HSE predicts that the (11-20) surface of FeCo4Ni [P3m1] (3.7 Å film) (remark: doubtful: it includes the strain energy of another functional's geometry) has a surface energy σ of 1.6 J m-2.